First-principles data

Co2Pt3PdNi2 intermetallic [Pmm2] (-2% (100) biaxial strain) was studied in optB88-vdW, where its magnetic moment equals 0.82 μB per atom.
Within LDA, ordered Ba0.5Ca0.5RuO3 [Imm2] (with the lattice vectors of BaSrRu2O6) is found to have a magnetic moment of 0.17 μB per atom.